Simulation summary

compound & space group & system & theory & remark & result \\
\hline
xenon & P6₃/mmc, no. 194 & P = 1.5 GPa & r2SCAN+D3(BJ) & - & V/N 48.8 A^3/atom \\
Ge₃SnS₂Se₂ & Pmm2, no. 25 & - & TASK & - & calculated band gap 0.26 eV \\
YMn₃Zn₉ & C2/m, no. 12 & - & HISS & not the ground state & net spin moment 0.95 μB per atom \\
PtCuGaMg & F-43m & - & MACE-MPA-0 (machine-learned potential) & - & frequency of the lowest Γ-point optical mode (negative values denote imaginary frequencies) 85.06 cm⁻¹ \\
RuNiPtAl & F-43m, no. 216 & - & GGA-PBEsol & - & average DOS within approximately ±0.2 eV of the Fermi level 1.456 states/eV per atom; mean Fermi speed 1.613 10⁵ m/s \\
Pd₂CuSn & P4/mmm, no. 123 & keeping the Pd₂AgSn lattice & r²SCAN & - & average nearest-neighbor distance 2.785 Å; Cu-site bond length averaged over the 12 nearest neighbours 2.845 Å \\
Zr₂IrCo & R-3m, no. 166 & applied [110]–[001] shear of +0.75% & HSE & - & average DOS within approximately ±0.4 eV of the Fermi level 0.336 states/eV per atom; highest spin moment of any atom 1.851 μB \\
Zr₄TiMoN₆ & Amm2, no. 38 & - & r²SCAN & - & average DOS within approximately ±0.4 eV of the Fermi level 0.400 states/eV per atom \\
ZrCrIr₆ & P4/mmm, no. 123 & - & DFT-LDA & - & K0 338 GPa \\
Cd₂HgZnS₄ & Pm, no. 6 & - & GLLB-SC & - & calculated minimum direct band gap 1.782 eV \\
KGeVCl₆ & C2, no. 5 & collinear uudd ordering & r²SCAN & doubtful & energy relative to the ferromagnetically initialized solution 72.46 meV per V atom \\
Mg₂Zr₂AgPdIn₂ & P-4m2, no. 115 & - & GGA-PBEsol & - & ΔHf -0.31 eV/atom \\